Simulation summary

Crystal & Symmetry & Case & Theory & Remark & Maximum zone-center phonon frequency (no LO-TO splitting) [cm-1] \\
\hline
BeCd$_3$SSe$_3$ & P3m1 & - & PBEsol & without LO-TO splitting & 527 \\
AgPdK$_5$O$_2$ & P4/mmm & - & PBEsol & without LO-TO splitting & 473 \\
CGe$_8$Si$_3$ & P3m1 & - & MACE-MPA-0 (machine-learned potential) & without LO-TO splitting & 585 \\
Si$_6$H$_{16}$O$_4$P$_2$ & P$\bar{1}$ & - & SevenNet-0+D3(BJ) (machine-learned potential) & doubtful: it relaxed to a cell whose proportions differ from the given one's by over 8%; without LO-TO splitting & 2226 \\
Au$_3$Sr$_4$Sb & I4/mmm & - & r²SCAN & without LO-TO splitting & 149 \\
Ta5Cr2 & C2/m & - & MACE-MPA-0 (machine-learned potential) & without LO-TO splitting & 240 \\
Mn$_3$SeO$_8$ & P2 & - & SevenNet-l3i5 (machine-learned potential) & not the ground state; without LO-TO splitting & 636 \\
CrNb$_3$ & Immm & - & PBEsol & without LO-TO splitting & 256 \\
Al$_{23}$Cr$_4$ & P6$_3$/mmc & - & SevenNet-0 (machine-learned potential) & without LO-TO splitting & 357 \\
C$_{20}$H$_{10}$N$_4$S$_2$ & P$\bar{1}$ & P = 1 GPa & r2SCAN+D3(BJ) & without LO-TO splitting & 3268 \\
ordered In$_{0.75}$Al$_{0.25}$As$_{0.5}$Sb$_{0.5}$ & Pmm2 & - & PET-MAD-S 1.6 (machine-learned potential) & without LO-TO splitting & 326 \\
SnAl$_2$SrO$_6$ & R32 & - & SevenNet-l3i5 (machine-learned potential) & without LO-TO splitting & 780 \\
Pb3MgTeSSe2 & C2/m & - & MACE-MPA-0 (machine-learned potential) & without LO-TO splitting & 271 \\
CoRbO$_2$ & P6$_3$/mmc & - & r²SCAN & without LO-TO splitting & 594 \\
Sc$_3$Al$_5$ & Cmmm & - & r²SCAN & without LO-TO splitting & 325 \\
In$_2$Bi$_2$La$_2$O & I4/mmm & - & HSE06 & without LO-TO splitting & 388 \\
AuSnBi & I4mm & - & rVV10 & without LO-TO splitting & 92 \\
C18H12N6NiS4 & P-1 & at 4 GPa & r2SCAN+D3(BJ) & without LO-TO splitting & 3387 \\
GaFe$_8$Ge$_2$ & Immm & - & PBEsol & doubtful: it relaxed to a cell whose proportions differ from the given one's by over 8%; without LO-TO splitting & 304 \\
BiPrSe$_3$ & Cmcm & - & PET-OMat-S (machine-learned potential) & without LO-TO splitting & 179 \\
Al$_2$HgCu$_2$S$_5$ & Cm & - & MACE-MPA-0 (machine-learned potential) & without LO-TO splitting & 441 \\
CdIr$_4$Ca$_2$Si$_3$ & P$\bar{4}$m2 & - & PBEsol & without LO-TO splitting & 472 \\
B1 YSe & - & - & HSE06 & without LO-TO splitting & 211 \\
HfLa$_2$CaO$_6$ & P$\bar{6}$m2 & - & SevenNet-l3i5 (machine-learned potential) & without LO-TO splitting & 722 \\
ZrV2S & Cmcm & - & HSE06 & without LO-TO splitting & 448 \\
IrC$_4$N$_2$H$_4$Br$_2$ & Cmmm & - & rVV10 & without LO-TO splitting & 3169 \\
WV$_3$Ge$_8$ & Immm & - & PET-OMat-S (machine-learned potential) & without LO-TO splitting & 259 \\
NbTa$_2$PO$_{10}$ & Cm & - & PET-OMat-S (machine-learned potential) & without LO-TO splitting & 992 \\
C$_{16}$H$_{12}$N$_2$O$_8$PtS$_4$ & P$\bar{1}$ & - & rVV10 & without LO-TO splitting & 3156 \\
KMoOsO6 & P312 & - & PET-OMat-S (machine-learned potential) & without LO-TO splitting & 669 \\
Al$_2$ZnMg$_2$ & P2/m & - & HSE06 & without LO-TO splitting & 343 \\
ZnPt$_3$Mg$_4$ & P4/mmm & - & PET-OMat-S (machine-learned potential) & without LO-TO splitting & 315 \\